Simulation summary

crystal, case, method, remark, result
"a-InGaZnO₄ (low density, 5.24 g/cc)", "O atom (neighbours Zn at 1.89 Å (which has 3 O), In at 2.11 Å (5 O), In at 2.17 Å (5 O); 2.7 Å from the defect) at an O vacancy (charge 0; the missing O was bonded to 2 Ga and 1 Zn; nearest metals Ga at 1.4 Å, Ga at 1.6 Å, Zn at 2.2 Å, Ga at 3.3 Å and In at 3.3 Å)", r²SCAN with a full core hole, such values missed their lab check; a learned potential made the glass, "O K-edge absorption onset shift relative to the same atom without the defect 0.06 eV; O K-edge XANES centroid shift (same atom, with defect minus without) -0.09 eV"
amorphous ternary oxide containing gallium and zinc in a mole ratio of 2 to 1, "O atom (bonded to 2 Ga and 2 Zn; to 3 Ga without the defect; 2.67 Å from the defect) at interstitial H (charge -1; as H on metal; nearest metals Zn at 1.7 Å, Ga at 1.7 Å, Ga at 3.2 Å, Ga at 3.3 Å and Ga at 3.4 Å)", r²SCAN, "not checked against measurements; a learned potential made the glass; usually not the lowest form at this charge; includes a lasting rearrangement of the glass; without the cell's charged background, about 0.2 eV higher per unit of positive charge; with the core hole its sign may differ", "initial-state O 1s core-level shift (CLS) from the mean O binding energy in the defect-free film 0.13 eV; ΔEB(O 1s, initial state) with respect to the same site in the defect-free cell -0.41 eV"
"amorphous Si₂N₂O with surface densities of 1.7 NH₂, 3.4 OH and 3.4 NH per nm²", "O atom (bonded to C, and to Si of the surface; accepting an H bond from O) of intact adsorbed MeCHO, coverage 0.85 per nm²", HSE06 ΔSCF on r²SCAN+rVV10 geometries, "its lab check passed, but had no case like this; one small patch, and a learned potential made the glass; the surface is metastable, as it has a lower form; at best metastable, as a reacted form is lower", "O 1s BE (vs. E_vac of the adsorbate-free surface, one-point calibration to experiment) 537.01 eV; O 1s BE shift from the substrate signal 0.69 eV"
short-circuited TiN(111)/Hf₀.₅Zr₀.₅O₂(001)/TiN(111) capacitor with a polar Pca2_1 film and N-terminated electrodes, "8 cation planes thick, ordered alloy, rock-salt TiN strained to fit the film, abrupt single-domain model, polarization counted from cubic fluorite, with 1/2 O removed for each outermost cation at its top interface, polarized away from the top interface, planes counted from the interface that the polarization points away from", r²SCAN+rVV10, not checked against measurements, "layer-projected DOS at the Fermi energy, cation layer 7 0.00067 per eV per cation; layer-projected DOS at the Fermi energy, cation layer 8 0.0092 per eV per cation"